Calculated properties

Calculations on Hf_V (site 1 of 2) in V2ZrCaO8 [I-4m2] (1 out of 6) with DFT (r2SCAN) yield a lattice constant a of 7.042 Å, a lattice constant c of 6.265 Å, a mean distance from the doped site to its 4 nearest neighbours of 1.921 Å and a change in volume per atom of 2.894 %.
With DFT (r2SCAN), we obtain for neutral H_i in CuSrTeO6 [P312] (cell size N_atoms = 27) a largest shift of a host atom of 0.231 Å.
Calculations on a (001) film of ZnNi4O5 (around 7 Å thick, {110} surface in the parent cubic setting) with PBEsol+DMFT (remark: not the ground state) yield a largest lasting moment of a d shell in the paramagnet of 1.909 μB and a largest instantaneous moment of a d shell of 1.934 μB.
Calculations on As_Si in Pt3Si [Pnma] (1 out of 8) with hybrid DFT (HSE06) yield a substitution energy of 1.85 eV.
Calculations on a (100) film of Ir2HfSc (parent-cubic {110} orientation, thickness of about 9 Å, with replacement of the outermost iridium by copper) with DFT (r2SCAN) yield a work function of 3.58 eV.
Calculations on Pt_Pd in Cu13Pd2 [P-1] (1 out of 4) with DFT (r2SCAN) yield a density of states within about 0.4 eV of the Fermi level of 0.303 states/eV per atom.
With DFT (PBEsol), we obtain for Zr2Ti3C2N3 [C2/m] a density of states within about 0.4 eV of the Fermi level of 0.319 states/eV per atom.
Calculations on a (001) film of Sn3GaSc2 (~8 Å thick, indexed on the ordered crystal's axes) with HISS+SOC yield a work function of 4.34 eV.
With DFT (r2SCAN), we obtain for Nb substituting for Si in B20 CoSi [P213] (1 in 16) a lattice constant a of 4.420 Å, a mean distance from the doped site to its 13 nearest neighbours of 2.590 Å and a change in volume per atom of 2.535 %.
Calculations on Hg_Ga in GaInSe3 [C2/m] (1 out of 6) with HSE06+D3(BJ) yield a calculated widest gap near the Fermi level of 1.048 eV and a calculated gap between filled and empty levels of 0.000 eV.
Calculations on CuPdSrGe2 (100) [I-4m2] (8.6 Å thick layer) with DFT (r2SCAN) yield a density of states within about 0.2 eV of the Fermi level of 0.579 states/eV per atom.
With MACE-MPA-0+D3(BJ) (machine-learned potential), we obtain for CdAg2GeSe2Te2 (110) [Fmm2] (9.2 Å thick layer) a surface energy of 0.56 J/m2.
Calculations on ScLiK2Cl6 (100) [I4/m] (6.9 Å thick layer) with HISS yield a calculated smallest direct gap of 6.416 eV.
Calculations on GaMn2Mo [Fm-3m] with DFT (PBEsol) yield a calculated band gap of 0.00 eV.
Calculations on neutral Ru_Ti (site 2 of 4) in Ru2Ti3 [P4/mmm] (Ru-rich case, periodic cell with 40 atoms) with BEEF-vdW (remark: doubtful: it includes the strain energy of another functional's geometry) yield a defect formation energy of -2.06 eV.
Calculations on a (010) slab of Bi2O3 (bismuth oxide) [Pbcn] (7.8 Å thick layer) with DFT (r2SCAN) yield a surface energy of 0.27 J/m2.
With DFT (PBEsol), we obtain for Cu4Al2InGaO8 [C2/m] a mean electron mass of 0.56 m_e.
Calculations on neutral V_S (site 6 of 8) in MoW2TaS8 [P1] (24-atom cell, μ_i = μ_i(pure element)) with optPBE-vdW (remark: doubtful: it includes the strain energy of another functional's geometry) yield a defect formation energy of 2.79 eV.
Calculations on IrRaNaH6 (110) [F-43m] (11.2 Å thick layer) with DFT (r2SCAN) yield a calculated smallest direct gap of 3.473 eV.
With hybrid DFT (HSE06), we obtain for the (010) surface of Sc3GeTe2 [C2/c] (18.1 Å film) a work function of 3.53 eV.
With vdW-DF-cx, we obtain for lithium niobite (LiNbO2) a calculated widest gap near the Fermi level of 1.665 eV and a calculated gap between filled and empty levels of 1.665 eV.
With DFT (PBEsol), we obtain for TaNiCu [P-6m2] an energy of formation of -0.12 eV/atom.
With DFT (r2SCAN), we obtain for InK4Br2Cl3 [C2/m] (remark: doubtful) a mean electron mass of 0.67 m_e.
With vdW-DF-C09, we obtain for Sn_Ga in Ga2Au [I4/mmm] (-1% biaxial strain in the (001) plane, 1/16 doping) (remark: doubtful: it includes the strain energy of another functional's geometry) a substitution energy of 0.34 eV.
Calculations on ZnAu4 (10-11) [R-3m] (10.0 Å thick layer) with DFT (PBEsol) yield a work function of 4.91 eV.
Calculations on a (101) film of CaY4Pt5 (about 10 Å thick ({510} on the underlying cubic axes), with Au for the outermost Pt) with BLYP yield a density of states within about 0.2 eV of the Fermi level of 0.559 states/eV per atom.
Calculations on a sheet of ordered GaTe0.5S0.5 [C2/m] (2L) with HSE06+D3 yield a calculated band gap of 1.84 eV.
With DFT (r2SCAN), we obtain for Ni2TiNa2S4 (010) [C2/m] (5.2 Å thick layer) a surface energy of 0.75 J/m2.
Calculations on a (0001) film of Li (lithium) (thickness ≈ 15 Å, Ag substituted for the outermost Li) with DFT (PBEsol) yield a mean distance to the nearest neighbour of 2.810 Å, a height between the outermost atoms of 11.68 Å and a distance from a replaced site to the nearest atom of the rest of the film of 2.686 Å.
Calculations on neutral Bi_i in BiRhBaO6 [P312] (cell size N_atoms = 27) with r2SCAN+rVV10 yield a net spin moment of the cell of 1 μB and a largest spin moment on one atom of 0.202 μB.
With hybrid DFT (HSE06), we obtain for Nb_Zr (site 1 of 2) in NiZrSi [Imm2] (1 out of 8) a density of states within about 0.4 eV of the Fermi level of 0.426 states/eV per atom.
With SOGGA, we obtain for the (110) surface of Ti3Nb2Ru5 [P4/mmm] (8.7 Å film) (remark: doubtful: it includes the strain energy of another functional's geometry) a surface energy of 2.74 J/m2.